## Cu3Te2 [P-3m1]
DFT (r2SCAN) results
ρph(300 K) in the ab plane: 17.89 μΩ cm
c-axis resistivity due to electron-phonon scattering at room temperature: 26.46 μΩ cm
dimensionless electron–phonon coupling λel-ph: 0.317
electron mean free path λ (300 K): 9.229 nm